Calculated properties

Formula, Symmetry, Method, Result
Ag₆SbO₆, "P-31c, trigonal", DFT (r2SCAN), site moments (O) 0.09 μB
Cs₂NaUBr₆, "Fm-3m, cubic", r2SCAN+U, site moments (U) 2.77 μB
TiTa2Se4S2, P3m1, r2SCAN+rVV10, site moments (Ti) -0.04 μB
RbNaUCl₆, "P-31c, trigonal", r2SCAN+U, site moments (U) 1.89 μB
CaTiVO₅, "C2/c, monoclinic", r2SCAN+U, site moments (Ti) 0.05 μB; site moments (V) 0.70 μB
PaPuSe₄, "P4/mmm, tetragonal", r2SCAN+rVV10, site moments (Pa) 0.15 μB; site moments (Pu) 4.81 μB; site moments (Se) -0.06 μB
MnPd4Ag3, I4/mmm, DFT (r2SCAN), site moments (Mn) 4.23 μB; site moments (Pd) 0.10 μB
ThFe₅, "P6/mmm, hexagonal", DFT (r2SCAN), site moments (Th) -0.40 μB
Na₄CeSc₃Se₈, "R-3m, rhombohedral", DFT (r2SCAN), site moments (Ce) 0.99 μB
Y₃Co₈Zn, "R3m, rhombohedral", DFT (r2SCAN), site moments (Zn) -0.06 μB
Eu(BF4)2, C2/m, DFT (r2SCAN), site moments (Eu) 6.83 μB
Sr₂NiO₃F, "I4mm, tetragonal", r2SCAN+U, site moments (Ni) 1.14 μB
Fe₄Ni₅Pd₂, "C2/m, monoclinic", DFT (r2SCAN), site moments (Pd) 0.24 μB
V3CrNi12, P4/mmm, DFT (r2SCAN), site moments (Cr) 2.95 μB
Cu3Mg(OH)6Cl2, P-3m1, r2SCAN+rVV10, site moments (Cu) 0.70 μB; site moments (O) 0.07 μB
HfTiMnFe, "F-43m, cubic", DFT (r2SCAN), site moments (Hf) -0.40 μB; site moments (Ti) -1.13 μB; site moments (Mn) 3.12 μB; site moments (Fe) 2.26 μB